Computed values

HISS predicts that AgAuCdSiS$_4$ [I$\bar{4}$] has a harmonic mean of the directional hole effective masses of 0.889 mₑ and an ω$_{max}$(Γ) of the simulation cell of 523.5 cm^-1. r2SCAN+D3(BJ) predicts that MgCd$_2$Te$_3$ [Cmc2$_1$] (-2.25% strain applied along the [001] axis) has a total energy per atom referenced to zero strain of 2.846 meV atom⁻¹ and a uniaxial stress (+ tensile, − compressive) of -1.165 GPa. HSE03 gives ordered In$_{0.6}$Al$_{0.4}$P$_{0.8}$Sb$_{0.2}$ [R3m] (at the lattice parameters of In$_3$Al$_2$As$_4$Sb) a theoretical E$_g$ of 0.00 eV. GGA-PBEsol gives ordered Mo$_{0.375}$W$_{0.625}$ [Pmm2] a volume of 15.8 Å3/atom.